Q: What does GGA-PBEsol give for ordered Ba0.25Sr0.5Ca0.25MgCoSn2 (I4/mmm)?
A: The softest optical mode frequency at q = 0 (negative if unstable) is -41.26 cm-1.

Q: What does EAM (force field) give for Cu3Au5 (I4mm)?
A: The softest optical mode frequency at q = 0 (negative if unstable) is 67.45 cm-1.

Task: estimate the SevenNet-0 (machine-learned potential) result for CoMn7 (R-3m).
Answer: softest optical mode frequency at q = 0 (negative if unstable) 57.54 cm-1

Task: estimate the MACE-MPA-0 (machine-learned potential) result for NiCoCr6Mo2Nb2 (P2/m).
Answer: softest optical mode frequency at q = 0 (negative if unstable) -32.48 cm-1

Q: What does GFN1-xTB (tight binding) give for TiPt4S3Se7 (P3m1) (remark: doubtful: it relaxed to a cell whose proportions differ from the given one's by over 8%)?
A: The softest optical mode frequency at q = 0 (negative if unstable) is -152.0 cm-1.

Q: What does SevenNet-0 (machine-learned potential) give for La6GeSb2 (Amm2) (remark: doubtful)?
A: The softest optical mode frequency at q = 0 (negative if unstable) is 22.47 cm-1.

Task: estimate the GGA-PBEsol result for cassiterite (SnO2).
Answer: softest optical mode frequency at q = 0 (negative if unstable) 103.1 cm-1

Q: What does vdW-DF-C09 give for InAg7 (Fm-3m)?
A: The softest optical mode frequency at q = 0 (negative if unstable) is 68.59 cm-1.

Task: estimate the SevenNet-l3i5 (machine-learned potential) result for PtW3Nb2 (Cmmm).
Answer: softest optical mode frequency at q = 0 (negative if unstable) 41.97 cm-1

Q: What does r²SCAN give for Zn2Cr4CS (P-3m1) (remark: not the ground state; doubtful: it relaxed to a cell whose proportions differ from the given one's by over 8%)?
A: The softest optical mode frequency at q = 0 (negative if unstable) is 73.59 cm-1.

Task: estimate the PET-OMat-S (machine-learned potential) result for InFeHf2 (P4/mmm).
Answer: softest optical mode frequency at q = 0 (negative if unstable) 68.94 cm-1

Task: estimate the r²SCAN result for α-NbO2 (I4_1/a) (-0.5% (001) biaxial strain).
Answer: softest optical mode frequency at q = 0 (negative if unstable) 71.04 cm-1